Compound & Case & Functional & Remark & Result \\
\hline
WCl6 adsorbed on hydroxylated α-Al2O3(0001), with 15.3 bridging OH per nm² & coverage 0.73 per nm², intact & r2SCAN+rVV10 & the gap nearly closes, so it's sensitive to the cell and method & net charge of the adsorbed species by Bader partitioning -0.08 e; vacuum energy level shift on adsorption 0.33 eV \\
a Si dangling bond (backed by two C and one N) near the interface of nitrided SiO2 on 4H-SiC(11-20) & 0.6 Å into the 4H-SiC from interface 2, total charge 0, reaction: Si• + H2O → Si-OH + H & RPBE + transition-state theory with a kT/h prefactor & one path at one site in one model; the bonds that change differ from those named; an end point may not be fully relaxed; the reactants have a lower arrangement; not checked against measurements & log10 of the forward rate constant (s⁻¹) from the ZPE-corrected barrier at 125 °C 5.0; log10 of the forward rate constant (s⁻¹) from the ZPE-corrected barrier at 400 °C 8.5 \\
reaction MoOCl4* + SiH3* → MoOCl3* + SiH3Cl* on Si-terminated hexagonal MoSi2(10-11) & - & r2SCAN+rVV10//rev-vdW-DF2 & the same calculation in rev-vdW-DF2 missed its lab check; close to its periodic image, so may depend on the cell's size; only an estimate, as no saddle converged; further bonds break past the saddle & activation barrier with respect to the separately adsorbed reactants 1.94 eV \\
gaseous AlMe2(dmp) & name: (3-dimethylaminopropyl)dimethylaluminium & ωB97M-V without VV10//ωB97X-D3(BJ) & - & μ$_{tot}$ 4.19 D \\
a-Si$_3$N$_4$ surface bearing 4.3 NH$_2$ groups and 4.3 NH groups per nm² & dicarbonyl(cyclopentadienyl)(ethyl)ruthenium adsorbed on a full inhibitor layer of acetic acid (bound by AcOH + NH2* → C2H3O2* + NH3; 4.3 per nm²), less one molecule per cell,, supercell area 1.16 nm², p$_{gas}$ = 10 Pa & transition-state theory on HSE06-D3(BJ)//r2SCAN+rVV10 & not checked against measurements; one patch of a glass that a learned potential made; the slab has a lower form; with estimated vibrations & log10(θ) at adsorption-desorption equilibrium for the intact molecule, 250 °C, reactions ignored -6.6 \\
isolated system of one neutral beryllium atom and one neutral phosphorus atom & lowest unrestricted SCF solution located & scalar-relativistic r2SCAN & - & ⟨S²⟩ value at R = 1.3 Å 0.76; ⟨S²⟩ value at R = 1.4 Å 0.77; ⟨S²⟩ value at R = 1.5 Å 0.76; ⟨S²⟩ value at R = 1.6 Å 0.76; ⟨S²⟩ value at R = 1.8 Å 0.76 \\
Si(110) with top-site H termination (one H per top Si atom) and 9.6 Cl per nm² substituted for H & 1.25 nm^2 surface supercell & r2SCAN+rVV10 & this method missed its lab check on level shifts & change in the vacuum level from the unmodified surface, with potentials aligned deep in the slab 1.23 eV \\
reaction Sc(N(CH3)2)3(g) + 3 Al(C2H5)3(g) → Al3Sc(s) + 3 CH3NCH2(g) + 9 C2H4(g) + 6 H2(g) & - & ωB97M(2) with measured sublimation enthalpies and rev-vdW-DF2's formation energy of the solid & the same calculation in ωB97M-V missed its lab check & ΔH$_r$ at 298 K 9.66 eV \\